Simulation summary

compound, space group, case, functional, result, experimental value
Sr3Ga3N5, P-1, -, r2SCAN, density 5.34 g/cm³; energy above competing phases -2 meV/atom; cohesive energy 4.21 eV/atom, "density = 5.322 g/cm³ (triclinic, X-ray density)"
D019 Fe3Sn, P63/mmc, -, r²SCAN+rVV10, density 8.51 g/cm³; energy above competing phases 50 meV/atom; cohesive energy 4.50 eV/atom; states at Fermi level 0.58 per eV per atom, -
LaRhGa₄Ge₂, P4/mmm, -, r2SCAN, density 7.25 g/cm³; energy above competing phases 23 meV/atom; states at Fermi level 0.29 per eV per atom, -
BaMn₂O(PO₄)₂, Pnma, -, r²SCAN+U, density 4.02 g/cm³; energy above competing phases 28 meV/atom, -
La₆CoPb₂, Fm-3m, -, r2SCAN, density 7.61 g/cm³; energy above competing phases -6 meV/atom; cohesive energy 4.24 eV/atom; states at Fermi level 0.59 per eV per atom, -
ErNi₄P₂, P4₂/mnm, -, r2SCAN, density 8.77 g/cm³; energy above competing phases -1 meV/atom; states at Fermi level 0.69 per eV per atom, -
Sr2GaGeP, Cmc21, -, r²SCAN+rVV10, density 4.27 g/cm³; energy above competing phases 22 meV/atom; cohesive energy 3.80 eV/atom; states at Fermi level 0.06 per eV per atom, -
TlBa₂NbO₆, C2/m, -, r2SCAN, density 7.41 g/cm³; energy above competing phases -28 meV/atom; cohesive energy 5.57 eV/atom, -
TbMoO₄Cl, C2/m, -, r²SCAN+rVV10, density 4.90 g/cm³; energy above competing phases -43 meV/atom, -
Hg₃BeSe₄, I-42m, -, r²SCAN+rVV10, density 7.59 g/cm³; energy above competing phases 38 meV/atom; cohesive energy 2.50 eV/atom, -
LaNi2GeSb, P4/nmm, -, r²SCAN+rVV10, density 8.09 g/cm³; energy above competing phases 112 meV/atom; cohesive energy 4.85 eV/atom; states at Fermi level 0.68 per eV per atom, -
ordered Ba₀.₅Ca₀.₅Cl₂, I4₁/a, -, r²SCAN+rVV10, density 3.04 g/cm³; energy above competing phases 53 meV/atom; cohesive energy 4.48 eV/atom, -
Li₂Tl₂GeTe₄, Ibam, -, r²SCAN+rVV10, density 6.04 g/cm³; energy above competing phases 34 meV/atom; cohesive energy 2.97 eV/atom, -
DyAgHg, P6₃/mmc, spin-restricted, r2SCAN, density 11.66 g/cm³; states at Fermi level 0.533 per eV per atom, -
YNiAl4, Cmcm, -, r2SCAN, density 4.15 g/cm³; energy above competing phases -3 meV/atom; cohesive energy 4.44 eV/atom; states at Fermi level 0.32 per eV per atom, -
Ag₂HgSnTeS₃, Cm, -, r²SCAN+rVV10, density 6.05 g/cm³; energy above competing phases 49 meV/atom; cohesive energy 3.03 eV/atom, -
La₂Zr₂O₅S₂, I4/mmm, -, r2SCAN, density 5.07 g/cm³; energy above competing phases -9 meV/atom; cohesive energy 6.99 eV/atom, -
Ti₃Mo, Cmcm, -, r2SCAN, density 6.05 g/cm³; energy above competing phases 54 meV/atom; cohesive energy 4.93 eV/atom; states at Fermi level 1.24 per eV per atom, -
antifluorite rubidium sulfide, Fm-3m, -, r2SCAN, density 2.87 g/cm³; energy above competing phases -410 meV/atom; cohesive energy 2.70 eV/atom, "density = 2.9 g/cm³, cohesive energy = 192 kcal/mol (298 K)"
Hf₂Mn₃Ni, R-3m, -, r2SCAN, density 10.39 g/cm³; energy above competing phases 13 meV/atom; cohesive energy 4.77 eV/atom; states at Fermi level 0.66 per eV per atom, -
Ca2P2Se6, P21/c, -, r2SCAN, density 4.04 g/cm³; energy above competing phases -83 meV/atom; cohesive energy 3.67 eV/atom, -
α-chromium, -, spin-restricted, r2SCAN, density 7.62 g/cm³; cohesive energy 3.21 eV/atom; states at Fermi level 0.583 per eV per atom, "Cr (Im-3m): density = 7.19 g/cm³ (wrought metal); Cr (bcc, Im-3m): cohesive energy = 395 kJ/mol"
Sc₃MgAg₄, P4/mmm, -, r2SCAN, density 6.29 g/cm³; energy above competing phases 13 meV/atom; cohesive energy 3.41 eV/atom; states at Fermi level 0.65 per eV per atom, -
Hf₅Sn₂, Cmcm, -, r2SCAN, density 11.96 g/cm³; energy above competing phases 39 meV/atom; cohesive energy 5.77 eV/atom; states at Fermi level 0.55 per eV per atom, -
CaCu₂Sn₂, C2/m, -, r²SCAN+rVV10, density 6.45 g/cm³; energy above competing phases -16 meV/atom; cohesive energy 3.84 eV/atom; states at Fermi level 0.34 per eV per atom, -
LaAl₅, P6/mmm, -, r2SCAN, density 3.79 g/cm³; energy above competing phases 36 meV/atom; cohesive energy 3.93 eV/atom; states at Fermi level 0.49 per eV per atom, -
Rh13Pt3, Amm2, -, r2SCAN, density 14.25 g/cm³; energy above competing phases 3 meV/atom; cohesive energy 5.50 eV/atom; states at Fermi level 1.32 per eV per atom, -
Lu3In5O12, Ia-3d, -, r2SCAN, density 8.01 g/cm³; energy above competing phases 156 meV/atom; cohesive energy 5.40 eV/atom, -
MgZn3S4, P-43m, -, r2SCAN, density 3.57 g/cm³; energy above competing phases 18 meV/atom; cohesive energy 3.37 eV/atom, -
Sn₄As₃, R-3m, -, rev-vdW-DF2, density 6.47 g/cm³; energy above competing phases -30 meV/atom; states at Fermi level 0.31 per eV per atom, -
NdHfSbO₆, P312, -, HSE06, density 7.12 g/cm³; energy above competing phases 39 meV/atom, -
CaGaP, Pna2₁, -, r2SCAN, density 3.59 g/cm³; cohesive energy 3.71 eV/atom, -